Computed values

Formula; Symmetry; Functional; Volume [A^3/atom]
SnCu3O4; Amm2; MACE-MPA-0 (machine-learned potential); 13